First-principles data

Task: estimate the r2SCAN+rVV10 result for the In<sub>2</sub>Cu<sub>2</sub>Te<sub>3</sub>S(210) surface [C2].
Answer: surface formation energy 0.52 J/m²

Q: What does r²SCAN give for the ReSc<sub>3</sub>O(10-2) surface [C2/m]?
A: The surface formation energy is 1.49 J/m².

Task: estimate the r2SCAN+rVV10 result for the LiAsF<sub>6</sub>·H<sub>2</sub>O(110) surface [Imma].
Answer: surface formation energy 0.30 J/m²

Task: estimate the r²SCAN result for the SnCrCuS<sub>4</sub>(102) surface [P4<sub>1</sub>22].
Answer: surface formation energy 0.68 J/m²

Q: What does r²SCAN give for the Al<sub>2</sub>Pt<sub>5</sub>Y(112) surface [I4/mmm]?
A: The surface formation energy is 1.80 J/m².

Q: What does r²SCAN give for the (10-11) surface of MgZn4O5 [P3m1] (remark: may be polar)?
A: The surface formation energy is 1.40 J/m².

Task: estimate the r²SCAN result for the PbNaF<sub>3</sub>(201) surface [Pnma].
Answer: surface formation energy 0.35 J/m²

Task: estimate the r2SCAN+rVV10 result for the (102) surface of Cd2SnSiAs4 [I-4].
Answer: surface formation energy 0.74 J/m²

Q: What does r²SCAN give for the orthorhombic GaScSr<sub>2</sub>O<sub>5</sub>(211) surface?
A: The surface formation energy is 1.25 J/m².

Task: estimate the r²SCAN result for the AgLaSb<sub>2</sub>(102) surface [P4/nmm].
Answer: surface formation energy 0.72 J/m²

Task: estimate the r²SCAN result for the (010) facet of SiSe (silicon monoselenide) [Pmna].
Answer: surface formation energy 0.01 J/m²

Q: What does r²SCAN give for the IrSc<sub>3</sub>O<sub>6</sub>(11-23) surface [R-3] (remark: may be polar)?
A: The surface formation energy is 1.59 J/m².

Task: estimate the r2SCAN+rVV10 result for the TiRb<sub>2</sub>TeS<sub>2</sub>(311) surface [Cmcm].
Answer: surface formation energy 0.33 J/m²

Task: estimate the r²SCAN result for the CdMgSe<sub>2</sub>(100) surface [Pna2<sub>1</sub>].
Answer: surface formation energy 0.41 J/m²

Q: What does r²SCAN give for the (110) surface of Sr2FeAl3O8 [P21]?
A: The surface formation energy is 1.36 J/m².

Q: What does r2SCAN+U give for the Fe<sub>4</sub>Bi<sub>2</sub>O<sub>9</sub>(110) surface [Pbam]?
A: The surface formation energy is 1.00 J/m².

Q: What does r²SCAN give for the (0001) facet of Cs<sub>2</sub>SnF<sub>6</sub> (cesium hexafluorostannate) [P-3m1]?
A: The surface formation energy is 0.14 J/m².

Q: What does r²SCAN give for the MoCa<sub>3</sub>O<sub>6</sub>(01-12) surface [R-3]?
A: The surface formation energy is 1.05 J/m².

Task: estimate the r²SCAN result for the In<sub>4</sub>AsP<sub>3</sub>(310) surface [P-43m].
Answer: surface formation energy 0.83 J/m²

Q: What does r2SCAN+rVV10 give for the GaTi<sub>4</sub>C<sub>2</sub>(011) surface [Cmcm]?
A: The surface formation energy is 2.62 J/m².

Task: estimate the r2SCAN+rVV10 result for the SnHgAg<sub>2</sub>Te<sub>3</sub>S(110) surface [Cm].
Answer: surface formation energy 0.36 J/m²

Task: estimate the r2SCAN+rVV10 result for the (010) surface of Sr2Al6O11 [Pnnm].
Answer: surface formation energy 1.77 J/m²

Q: What does r²SCAN give for the In<sub>5</sub>IrMg(201) surface [P4/mmm]?
A: The surface formation energy is 0.62 J/m².

Task: estimate the r2SCAN+rVV10 result for the Y<sub>2</sub>La<sub>2</sub>O(001) surface [P4/mmm].
Answer: surface formation energy 1.07 J/m²